Calculated properties

Compound  Symmetry  measured  Method  Remark  Enthalpy of formation [eV per atom]
cementite (triiron carbide)  Pnma, No. 62  formation enthalpy 25.1 kJ/mol (298 K)  MACE-MPA-0 (a learned potential that was trained on PBE), at its own relaxed structure and not DFT's  -  0.06
Pb5S2I6  C2/m  -  revPBE  it relaxed far from the starting structure  -0.60
full-Heusler LiPd2Ge  -  -  r²SCAN+D3  -  -0.62
Tl2Cu2SnS4  Ibam, No. 72  -  PBEsol  -  -0.31
pyrite-type zinc disulfide  -  -  vdW-DF3-opt2  -  -0.47
Li2In2GeSe6  Cc, No. 9  -  HSE06  -  -0.81
sodium aluminum hexafluoride  P21/c, No. 14  formation enthalpy -3301.2 kJ/mol  PET-OMATPES (a learned potential that was trained on r²SCAN), at its own relaxed structure and not DFT's  -  -3.42
Ta4AlC3 MAX phase  -  -  r²SCAN+D3  -  -0.60
β-NiGa  -  formation enthalpy -91 kJ/mol (B2)  BEEF-vdW  -  -0.33
diopside (calcium magnesium disilicate)  -  formation enthalpy -3210.8 kJ/mol (diopside, 298.15 K)  HSE06+D3  -  -3.14
Hf3Ge2  P4/mbm  -  vdW-DF3-opt2  -  -0.71
Cs2AgVS4  Fddd, No. 70  -  revPBE+D3  -  -0.93